Simulation summary

| compound | space group | system | functional | result |
|---|---|---|---|---|
| Ca2ScNbSb2 | P-4m2, tetragonal | - | r²SCAN+rVV10 | E_form -0.8 eV atom⁻¹ |
| Si: silicon with 1 B added and 3 Si removed, in charge state −1, structure 716cf3 | - | - | PBEsol | ΔE vs. initial structure -1.65 eV |
| ScOCl | Pmmn, orthorhombic | - | DD-r²SCANH | offset of the lowest direct gap above the band gap computed with DD-r²SCANH 0.00 eV |
| GaAs with Cd impurities at 10^20.7 cm⁻³, grown at 1000 °C under conditions corresponding to 0 on a scale from anion-poor (0) to anion-rich (1) | - | - | r²SCAN | decimal logarithm of the hole number density per cubic centimetre 20.55; acceptor ionization energy 0.0278 eV; supersaturation Δμ 0.786 eV |
| Ca3Bi2Cl12 | P312, trigonal | - | hybrid DFT (HSE06) | calculated bandgap 4.8 eV |
| Pb2GaF7 | P-1 | - | DFT (r2SCAN) | E_form -2.7 eV atom⁻¹ |
| Ac2BiI2 | R-3m, rhombohedral | - | rev-vdW-DF2 | ionisation energy of a free-standing layer 3.77 eV; vacuum level difference across the freestanding monolayer 0.00 eV; calculated Eg(monolayer) − Eg(bulk) 0.00 eV; total magnetic moment per area of an isolated single layer 0 μB per nm² |
| GaN: GaN with 1 C and 1 Mg added, and 2 Ga and 1 N removed, in charge state −2, structure fcbf76 | - | - | DFT (r2SCAN) | ΔE vs. initial structure -0.96 eV |
| crystal of WSe2 with niobium doping of 10^20.52 per cm³, thermally annealed at 1050 °C following 1100 °C growth at anion share 0.65 under hydrogen at 10^0 bar | - | - | HSE06 with PBEsol spin-orbit shift | acceptor ionization energy 0.139 eV |
| ZrGaSb(001) surface | P4/nmm, tetragonal | - | DFT (r2SCAN) | surface energy γ 0.5 J m-2 |
| scheelite-type CsReO4 | - | - | DFT (r2SCAN) | ε_elec from r2SCAN 2.55 |
| CsAu3Sn4(0001) surface | P-3m1, trigonal | alternate slab termination | DFT-PBE | surface energy γ 0.4 J m-2 |
| Ag2SiSe3 | C2/m, monoclinic | - | hybrid DFT (HSE06) | calculated bandgap 1.7 eV |
| MgPt2In | Fm-3m, cubic | - | DFT (r2SCAN) | net magnetization 0.0 μB/atom |
| BaTa2O3(AsO4)2 | R-3c, rhombohedral | - | DFT (r2SCAN) | E_form -2.5 eV atom⁻¹ |
| CsCuHfTe3 | Cmcm | - | DFT (r2SCAN) | net magnetization 0.0 μB/atom |